Calculated properties

We ran PET-MAD-S 1.6 (machine-learned potential) on WPdPt (Cmcm) (+3.6% biaxial strain in the (100) plane) and found that its energy difference ΔE with respect to the unstrained lattice is 58.02 meV per atom and its half-trace of the in-plane stress tensor (compression negative) is 16.12 GPa.